First-principles data

4H-SiC (space group P63mc, #186), pair made of O incorporated on the C sublattice and O incorporated on the C sublattice (O(C)–O(C)), 4H polytype, charge -1, spin 1/2, on the hexagonal site of C and the hexagonal site of C, about C1 symmetry, nucleus: Si with 3 C at 1.94 to 1.98 Å and 1 Si at 2.35 Å, 2.9 Å from the atom with the most spin
functional: PBEsol on HSE06 geometries
remark: the isotropic part lacks core polarization
²⁹Si isotropic hyperfine coupling constant: -23.2 MHz
anisotropic part b of the silicon-29 hyperfine interaction (where A∥ = a + 2b): -6.18 MHz

quartz (SiO2) (space group P3221, #154), pair made of Al incorporated on the Si sublattice and F incorporated on the O sublattice (Al(Si)–F(O)), charge +1, spin 1/2, about C1 symmetry, nucleus: Si with 4 O at 1.59 to 1.65 Å, 1.65 Å from the atom with the most spin
functional: DD-PBE0 on HSE06 geometries
remark: HSE06, which gave the structure, may spread the hole too far; the isotropic part lacks core polarization
²⁹Si isotropic hyperfine coupling constant: 25.1 MHz
anisotropic part b of the silicon-29 hyperfine interaction (where A∥ = a + 2b): -0.60 MHz

diamond cubic Si (space group Fd-3m), Zn on Si's site next to interstitial Fe, charge -1, spin 3/2, about C3v symmetry, nucleus: Si with 3 Si at 2.34 to 2.37 Å, 1 Zn at 2.42 Å and 1 Fe at 2.65 Å, 2.65 Å from the atom with the most spin, mean of 3 alike
functional: PBEsol on HSE06 geometries
remark: the isotropic part lacks core polarization
²⁹Si isotropic hyperfine coupling constant: -15.2 MHz
anisotropic part b of the silicon-29 hyperfine interaction (where A∥ = a + 2b): -2.90 MHz

zinc blende Si0.5Ge0.5, Si vacancy (V(Si)), an ordered alloy, charge -3, spin 1/2, about C2v symmetry, nucleus: Si with 4 Ge at 2.40 Å, 6.23 Å from the atom with the most spin, mean of 4 alike
functional: DD-PBE0 on HSE06 geometries
remark: the isotropic part lacks core polarization
²⁹Si isotropic hyperfine coupling constant: -7.26 MHz
anisotropic part b of the silicon-29 hyperfine interaction (where A∥ = a + 2b): -0.97 MHz

Si2N2O (space group Cmc21, #36), pair made of an interstitial H atom and an interstitial H atom (H(i)–H(i)), charge +1, spin 1/2, about C1 symmetry, nucleus: Si with 1 O at 1.61 Å and 3 N at 1.70 to 1.82 Å, 3.35 Å from the atom with the most spin
functional: r²SCAN on HSE06 geometries
remark: this charge is never the stable one; the isotropic part lacks core polarization
²⁹Si isotropic hyperfine coupling constant: 2.28 MHz
anisotropic part b of the silicon-29 hyperfine interaction (where A∥ = a + 2b): -0.37 MHz

β-Si3N4, pair made of C incorporated on the N sublattice and an interstitial O atom (C(N)–O(i)), charge 0, spin 1/2, on the N site with 3 Si at a mean 1.74 Å, about Cs symmetry, nucleus: Si with 3 N at 1.72 to 1.73 Å and 1 C at 1.89 Å, 2.54 Å from the atom with the most spin, mean of 2 alike
functional: r²SCAN on HSE06 geometries
remark: the isotropic part lacks core polarization
²⁹Si isotropic hyperfine coupling constant: -113 MHz
anisotropic part b of the silicon-29 hyperfine interaction (where A∥ = a + 2b): -10.1 MHz

alpha-Al2O3 (space group R-3c), Si on Al's site next to interstitial H, charge -1, spin 1/2, about C3 symmetry, nucleus: Si with 1 H at 1.41 Å and 3 O at 1.80 Å, part of the defect and with the most spin
functional: DFT-HSE06
remark: the isotropic part lacks core polarization
²⁹Si isotropic hyperfine coupling constant: -2164 MHz
anisotropic part b of the silicon-29 hyperfine interaction (where A∥ = a + 2b): -53.6 MHz